[DFT-r2SCAN] Zr2HfN4 in Cmcm, no. 63, Ca interstitial (Ca_i) (remark: may include the filling of a band): single-Ca insertion potential = -1.74 V